Crystal & Space group & Case & Functional & Remark & Result \\
\hline
K2Te3 & Pnma & S substituting for Te (6-fold site), 1 in 24 & r2SCAN+D3(BJ) & - & substitution energy E_sub 0.12 eV \\
Br1 O2 Sr1 Tl1 & P21/m & (010) face, film 4.4 angstroms in thickness & HSE06 & - & surface energy γ 0.33 J/m^2 \\
InAl2NAs2 & Cm & - & PBEsol & - & E_form -0.38 eV atom⁻¹ \\
Ga1 Hf1 Ru1 & P-62m & (10-10) face, film 12.1 angstroms in thickness & TASK & - & DOS within ~0.2 eV of E_F 0.483 states/eV per atom \\
Fe1 Ni2 & Cmcm & (001) face, film 7.0 angstroms in thickness & HISS & doubtful: the cells may be in different spin or electronic states, so their differences needn't come from the stated change & net magnetic moment μ 1.70 Bohr magnetons per atom \\
B1 Pd6 Y2 & R-3m & (0001) face, film 9.3 angstroms in thickness & PBEsol & - & work function φ 4.43 eV \\
CuSeO4 (copper(II) selenate) & C2/c & Ta substituting for Se, 1 in every 6 substituted & PBEsol & - & total magnetic moment per cell 5 Bohr magnetons; max. atomic spin moment m_s 0.606 Bohr magnetons \\
InAlSe2 & P-1 & - & PET-MAD-S 1.6 (machine-learned potential) & - & V/N 28.0 Å3/atom \\